Simulation summary

* Cs2NaGdSb2 [Ibam, #72]: hybrid DFT (HSE06) calculated band gap 1.72 eV